Au2Ag3In5Sn2 in Cm, +1% biaxial strain in the (001) plane
functional: GGA-PBEsol
longest distance from Sn to its first shell of neighbours: 3.541 Å

Sn3GeO8 in C2/m, +3% biaxial strain in the (001) plane
functional: GGA-PBEsol
longest distance from Sn to its first shell of neighbours: 2.118 Å
strain normal to the (001) plane: -3.655 %

Au10SnBi in C2, +1.6% uniaxial strain along [100]
functional: GGA-PBE
longest distance from Sn to its first shell of neighbours: 3.065 Å
mean transverse strain: -0.699 %

Ni₃Cu₃Sn₂ intermetallic in Amm2, +0.75% biaxial strain parallel to (001)
functional: GGA-PBEsol
longest distance from Sn to its first shell of neighbours: 2.717 Å
strain normal to the (001) plane: -0.746 %

SnSi₂O₆ in C222, -1.6% biaxial strain parallel to (001)
functional: GGA-PBEsol
longest distance from Sn to its first shell of neighbours: 1.926 Å
strain normal to the (001) plane: 2.090 %

Ag₃Cu₃Sn₂ intermetallic in Pmm2
functional: GGA-PBE
longest distance from Sn to its first shell of neighbours: 3.039 Å

Cu6AlSn in Pmm2, +3% uniaxial strain along [001]
functional: GGA-PBEsol
longest distance from Sn to its first shell of neighbours: 2.747 Å
mean transverse strain: -0.943 %

Sn2CSiO8 in C2, +2% biaxial strain in the (100) plane
functional: GGA-PBE
longest distance from Sn to its first shell of neighbours: 2.017 Å
strain normal to the (100) plane: -1.667 %

MoSn2S6 in C2/m, -3.6% biaxial strain in the (001) plane
functional: rev-vdW-DF2
longest distance from Sn to its first shell of neighbours: 2.659 Å
strain normal to the (001) plane: 2.265 %

HfSn₂SiO₈ in Cmmm, -1.5% biaxial strain parallel to (001)
functional: GGA-PBEsol
longest distance from Sn to its first shell of neighbours: 2.061 Å
strain normal to the (001) plane: 0.997 %

Si₇Ge₄Sn₃ in Cm, +2.4% biaxial strain parallel to (010)
functional: GGA-PBE
longest distance from Sn to its first shell of neighbours: 2.859 Å
strain normal to the (010) plane: -0.972 %

SnF2Br2 in Cmmm, -2.4% biaxial strain in the (010) plane
functional: r2SCAN+D3(BJ)
longest distance from Sn to its first shell of neighbours: 2.039 Å
strain normal to the (010) plane: 0.539 %